SCAN gives a SrLi4As2(11-20) slab (R-3m) (8.7 Å film) an ionization energy of 3.87 eV.
HSE06 gives a NbRbS3(010) slab (Cmc2_1) (12.2 Å film) an ionization energy of 5.04 eV.
HSE12s predicts that the (100) surface of RbCl3 (P-1) (16.5 Å film) has an ionization energy of 7.97 eV.
PBEsol predicts that a two-dimensional (2D) nanosheet of PbBaI has an ionization energy of 4.52 eV.
HSE06 gives a two-dimensional (2D) nanosheet of Mo4WS4Se6 (remark: doubtful) an ionization energy of 6.05 eV.
HSE06 predicts that a Ti2HfSiC4(11-20) slab (P3m1) (6.7 Å film) has an ionization energy of 4.31 eV.
HISS predicts that a tetragonal calcium tungsten oxide(101) slab (9.5 Å film) has an ionization energy of 7.91 eV.
r2SCAN gives the (11-20) surface of BaCo2F6 (P-31m) (8.0 Å film) an ionization energy of 5.28 eV.